crystal  space group  case  functional  result
Al<sub>2</sub>TaNbO<sub>8</sub> (aluminum tantalum niobium oxide)  #8  (001)-plane biaxial strain: -3%, cell clamped out of plane  PBE  mean nearest-neighbor separation 1.823 Å; minimum first-shell coordination distance d<sub>min</sub> of Al 1.789 Å; distance from aluminum to the furthest atom in its first coordination sphere 1.903 Å
GePt<sub>2</sub>SiTi<sub>2</sub>  #160  biaxial ε<sub>∥</sub> = +2%, (11-20) plane  PET-MAD-S 1.6+D3(BJ) (machine-learned potential)  strain-induced change in total energy 11.12 meV atom⁻¹; average in-plane stress (tensile positive) 5.165 GPa